DFT results

At the transition-state theory on ωB97M-V//r²SCAN+rVV10 level, the reaction HfCl4 → HfCl3* + Cl* at a full inhibitor layer of trimethoxy(propyl)silane (bound by Si(nPr)(OMe)3 + H* → SiC5H13O2* + CH4O; 2.5 per nm²) on amorphous HfO2 with 6.7 OH per nm² (1.19 nm² cell, gas at 10 Pa) (remark: not checked against measurements; from a constrained structure, not a true saddle; in the adsorbed product the ligand only bridges to the surface; one patch of a glass that a learned potential made; the top may be a constrained point on the way into the layer; with estimated vibrations) shows a log10 of the reverse rate constant in s⁻¹ at 250 °C of 4.2.

According to B2GP-PLYP-D3(BJ)//ωB97X-D3(BJ), dissociative electron ionisation of isolated Ge(SiH3)2 (products: Ge(SiH3), SiH3⁺, 2 e⁻) (remark: not checked against measurements) has a thermochemical threshold at 0 K of 10.51 eV.

At the r²SCAN molecular dynamics level, the recoil ejection of F from the surface of fluorinated α-Al2O3(0001), with 15.3 bridging F per nm² (1.37 nm² slab at 0 K, outermost F with 2 bonds to substrate Al, launched at 9.357 eV along the outward normal, single run) shows a m(F) within the atomic spheres at t = 5.65 fs of 0.00 Bohr magnetons, a m(F) within the atomic spheres at t = 11.98 fs of 0.00 Bohr magnetons, a m(F) within the atomic spheres at t = 18.1 fs of 0.00 Bohr magnetons, a m(F) within the atomic spheres at t = 26.81 fs of 0.00 Bohr magnetons, a m(F) within the atomic spheres at t = 37.33 fs of 0.28 Bohr magnetons and a m(F) within the atomic spheres at t = 49.78 fs of 0.41 Bohr magnetons.

According to r²SCAN with a full core hole, an O atom (neighbours Zn at 1.85 Å (which has 3 O), Ga at 1.90 Å (4 O), In at 2.12 Å (3 O); 2.68 Å from the defect) at an O vacancy (charge 0; the missing O was bonded to 2 In and 1 Zn; nearest metals In at 2.1 Å, In at 2.2 Å, Zn at 2.5 Å, Zn at 2.8 Å and Zn at 3.6 Å) in low-density amorphous InGaZnO4 (4.75 g/cm³) (remark: such values missed their lab check; a learned potential made the glass) has an O K-edge NEXAFS onset shift referenced to the same atom without the defect of -0.48 eV and a change in oxygen K-edge X-ray absorption centroid energy from that of the same atom without the defect of -0.21 eV.

At the rev-vdW-DF2//r²SCAN+rVV10 level, HfCl4 adsorbed on a full inhibitor layer of acetic acid (bound by AcOH → C2H3O2* + ½ H2; 6.8 per nm²) on pristine Co(0001) (1.47 nm² supercell) (remark: not checked against measurements) shows an adsorption energy for molecular (undissociated) adsorption, negative if favourable of -0.29 eV.

According to transition-state theory on r²SCAN+rVV10, the reaction N-H* + HfCl4 → N-HfCl3* + HCl at a full inhibitor layer of trichloro(propyl)silane (bound by Si(nPr)Cl3 + H* → SiC3H7Cl2* + HCl; 2.6 per nm²) on amorphous Si3N4 with 4.3×10¹⁴ cm⁻² NH2 and 4.3×10¹⁴ cm⁻² NH (1.16 nm² supercell, gas pressure 10 Pa) (remark: not checked against measurements; an unconfirmed saddle; its edge-sharing tetrahedra may be unusually reactive; one patch of a glass that a learned potential made; the slab has a lower form; with estimated vibrations) has an activation energy for reaction out of the adsorbed state from the Arrhenius equation at 250 °C of 2.04 eV, a log₁₀ of the Arrhenius prefactor for the surface reaction starting from the adsorbed state, in s⁻¹, at 250 °C of 13.1, a log10[k(250 °C)/s⁻¹] for the adsorbed precursor state reacting of -6.5, a log10 of the reverse rate constant in s⁻¹ at 250 °C of 4.0 and a log10 of the probability of reaction per gas-surface collision at 250 °C of -19.0.

At the BEEF-vdW on rescaled rev-vdW-DF2 geometries level, the CoSi(100) slab with one Hf atom substituted at the Co site 0.9 Å below its Co/Si-terminated surface (remark: the same calculation in rev-vdW-DF2 missed its lab check on pure metals) shows an energy of segregation from the corresponding site 4.3 Å deep to this site (negative if favorable) of -2.45 eV.

At the LAK on r²SCAN geometries level, an In atom (bonded to 6 O at 2.12 to 2.31 Å) in amorphous multicomponent oxide with In, Ga and Zn cations in a mole ratio of 4:1:1 (pristine, quenched model 2) (remark: such values missed their lab check, which had only other elements; a learned potential made the glass) shows a nuclear quadrupole interaction constant C_Q(¹¹⁵In) of -185 MHz.

At the optB88-vdW//rev-vdW-DF2 level, Zn(C2H5)(hexafluoroacetylacetonate) adsorbed on Rh(111) (hfac: hexafluoroacetylacetonate) (remark: the same calculation in rev-vdW-DF2 missed its lab check) shows an energy of adsorption (negative = exothermic) of -2.66 eV and a ΔE_form, energy zero set by solid Zn and CH4, H2O, HF and H2 gases of 8.29 eV.

According to LAK, TaMoN in P4/nmm (remark: not checked against measurements; the lattice has imaginary phonons at 295 K in one or more functionals) has a Sharvin conductance per unit area through the (001) plane of 0.197 ×10¹⁵ S/m², a Sharvin conductance per unit area through the (100) plane of 0.729 ×10¹⁵ S/m², a Sharvin conductance per unit area through the (110) plane of 0.641 ×10¹⁵ S/m², a Sharvin conductance per unit area through the (101) plane of 0.681 ×10¹⁵ S/m², a Sharvin conductance per unit area through the (111) plane of 0.623 ×10¹⁵ S/m² and a direction-averaged specific Sharvin conductance of 0.559 ×10¹⁵ S/m².

At the B2GP-PLYP-D3(BJ)//ωB97X-D3(BJ) level, gaseous HfCl(NH2)3 (name: triamidochlorohafnium) (remark: not checked against measurements; the ion is at best metastable) shows an anion VDE of 0.99 eV.

According to LDA, RP Sr5Ti4O13 ((001) film at +2% biaxial strain, space group Cmc21, the ideal Ruddlesden-Popper cell's axes a ≤ b) (remark: the same calculation in PBEsol on the r2SCAN+rVV10 structure missed its lab check) has an a-axis high-frequency permittivity ε∞ of 5.60, an ε^∞_bb of 5.60 and an ε^∞_cc of 5.63.

According to one-shot HSE06 on r²SCAN+rVV10 orbitals and geometries, a vacuum-separated Hf0.5Zr0.5O2 (110) slab containing 4 cation planes and constructed from the non-centrosymmetric orthorhombic structure (space group Pca2_1) (polar c axis, layer-by-layer Hf/Zr ordering, no adsorbates) (remark: not checked against measurements) has a surface energy γ (mean of both faces) of 1.51 J/m2, a total energy relative to the bulk m-phase (P21/c) of 936.0 meV per cation and a ΔE_bulk of the parent phase relative to the m-phase (P21/c) of 66.7 meV per cation.

At the RPBE//r²SCAN+rVV10 level, the etch step (*Ge)2SiCl2 + Cl2(g) → (*Ge)SiCl3 + *GeCl (Cl2 breaking the Si-Ge back bond; once the site has reacted with 1 Cl2; Ge in place of three of the site's Si neighbours) on (2×1) Si(100) with Cl on every dimer atom, one each (1.18 nm² surface cell) (remark: r2SCAN+rVV10 missed its lab check on barriers; a lower path may exist; includes the strain of a crowded layer) shows an energy barrier from the adsorbed state of 1.12 eV, an apparent activation barrier relative to the separated reactants of 1.29 eV, a transition-state energy relative to the final state, ETS − EFS of 2.59 eV and an overall barrier height, max(Ej − Ei) for state j after state i of 1.29 eV.

According to r2SCAN, Fe at the Ge position in zinc-blende Ge0.5Si0.5 has a shortest Fe–Si bond length, q = 0 of 2.25 angstrom, a distance of the Fe atom from the lattice site, charge 0 of 0.08 angstrom, a shortest Fe–Si bond length, q = -1 of 2.23 angstrom, a distance of the Fe atom from the lattice site, charge -1 of 0.08 angstrom, a shortest Fe–Si bond length, q = -2 of 2.21 angstrom and a distance of the Fe atom from the lattice site, charge -2 of 0.04 angstrom.

At the rev-vdW-DF2 level, the CH3 overlayer on ZrSi2(021) (Si termination, c < a < b) (surface cell area 0.92 nm²) (remark: not checked against measurements; the surface itself rearranges; at best metastable in rev-vdW-DF2; may be far too high, as forms that rebuild the surface were set aside) shows a coverage-averaged adsorption energy at 12.0/nm², per adsorbate, negative when stable of -1.75 eV.